First-principles data

r2SCAN+U with the gap of HSE06, with independent particles predicts that Cd1 Cu2 O4 (space group No. 131) has an Im(ñ) of the film at 365 nm of 1.02 and a film RI at 365 nm of 3.13. r2SCAN, with independent particles predicts that Cu1 Ru1 Se4 (space group No. 14) has an Im(ñ) of the film at 365 nm of 2.16 and a film RI at 365 nm of 3.06. r2SCAN with the gap of HSE06, with independent particles gives antiperovskite Ca3SnO (space group Pm-3m) an Im(ñ) of the film at 365 nm of 1.69 and a film RI at 365 nm of 3.18. r2SCAN+rVV10, with independent particles gives Ag1 P12 Rh4 (space group No. 204) an Im(ñ) of the film at 365 nm of 2.61 and a film RI at 365 nm of 4.40. r2SCAN, with independent particles gives Ba2 Cs1 Pd2 Si15 (space group No. 216) an Im(ñ) of the film at 365 nm of 2.61 and a film RI at 365 nm of 3.72. r2SCAN with the gap of HSE06, with independent particles gives Hf2 Ir2 Pt1 Sb3 Sc1 (space group No. 156) an Im(ñ) of the film at 365 nm of 2.41 and a film RI at 365 nm of 4.24. r2SCAN with the gap of HSE06, with independent particles gives Li7Nb8O24 (space group P1) an Im(ñ) of the film at 365 nm of 0.11 and a film RI at 365 nm of 2.29. r2SCAN, with independent particles gives Ge2 Os3 Sc3 Si1 (space group No. 189) an Im(ñ) of the film at 365 nm of 2.82 and a film RI at 365 nm of 3.83. r2SCAN with the gap of HSE06, with independent particles gives Al4 Ga4 Os1 Ru3 (space group No. 153) an Im(ñ) of the film at 365 nm of 2.82 and a film RI at 365 nm of 4.19. r2SCAN with the gap of HSE06, with independent particles gives TiRuIrAl (space group F-43m) an Im(ñ) of the film at 365 nm of 2.58 and a film RI at 365 nm of 4.57. r2SCAN with the gap of HSE06, with independent particles gives ZrCoBi (space group F-43m) an Im(ñ) of the film at 365 nm of 3.48 and a film RI at 365 nm of 3.82. r2SCAN, with independent particles predicts that Hf2 Pt6 Ta1 (space group No. 63) has an Im(ñ) of the film at 365 nm of 2.61 and a film RI at 365 nm of 4.17. r2SCAN+U with the gap of HSE06, with independent particles gives Mn2VO6 (space group P42/mnm) an Im(ñ) of the film at 365 nm of 0.67 and a film RI at 365 nm of 3.20. r2SCAN, with independent particles gives Ni1 Os4 Re5 (space group No. 51) an Im(ñ) of the film at 365 nm of 3.99 and a film RI at 365 nm of 4.06. r2SCAN with the gap of HSE06, with independent particles predicts that half-Heusler HfRhSb (space group No. 216) has an Im(ñ) of the film at 365 nm of 2.67 and a film RI at 365 nm of 4.37. r2SCAN with the gap of HSE06, with independent particles gives half-Heusler ZrCoSb an Im(ñ) of the film at 365 nm of 3.16 and a film RI at 365 nm of 4.90. r2SCAN with the gap of HSE06, with independent particles gives antiperovskite Mg<sub>3</sub>BiN an Im(ñ) of the film at 365 nm of 2.22 and a film RI at 365 nm of 4.20. r2SCAN+rVV10, with independent particles predicts that TaWSi4 (space group P4/mmm) has an Im(ñ) of the film at 365 nm of 2.39 and a film RI at 365 nm of 3.97. r2SCAN, with independent particles gives Cu1 Ge3 Si1 (space group No. 166) an Im(ñ) of the film at 365 nm of 2.19 and a film RI at 365 nm of 3.83. r2SCAN, with independent particles predicts that Al1 Ge1 Mo1 (space group No. 153) has an Im(ñ) of the film at 365 nm of 2.34 and a film RI at 365 nm of 3.88. r2SCAN, with independent particles predicts that Al3 Be1 Ca1 La1 Si4 (space group No. 156) has an Im(ñ) of the film at 365 nm of 2.67 and a film RI at 365 nm of 3.58. r2SCAN+U, with independent particles gives Ir2 Mo1 O6 (space group No. 136) an Im(ñ) of the film at 365 nm of 0.96 and a film RI at 365 nm of 2.75. r2SCAN with the gap of HSE06, with independent particles gives Ni1 O2 (space group No. 12) an Im(ñ) of the film at 365 nm of 2.10 and a film RI at 365 nm of 4.02. r2SCAN+U with the gap of HSE06, with independent particles predicts that Cu<sub>2</sub>CoO<sub>2</sub>(BO<sub>3</sub>) ludwigite has an Im(ñ) of the film at 365 nm of 0.02 and a film RI at 365 nm of 2.60.